formula; case; functional; remark; energy of the transition state relative to the neutral dangling bond alone and H2O in the gas [eV]
Ge dangling bond with two Ge and one O back bonds near the Ge(001)/HfO2 interface; 0.4 Å into the Ge from interface 2, the lower (001) face of Ge against HfO2, total charge 0, reaction: Ge• + H2O → Ge-OH + H; r2SCAN+rVV10; "one path at one site in one model; the released atom ends up bonded, not free; may include a change elsewhere in the stack; more than one step, with one saddle converged; not checked against measurements"; 0.48
Si3≡C• adatom over a second-layer C near the polar-face SiO2/4H-SiC interface; 0.5 Å into the amorphous SiO2 from interface 1, the Si face, (0001), of 4H-SiC against SiO2, total charge 0, reaction: among the atoms of C• + H2O, a step that breaks Si-C and O-H and forms C-H; HISS; "one path at one site in one model; a more direct path may be much lower; not checked against measurements"; 0.11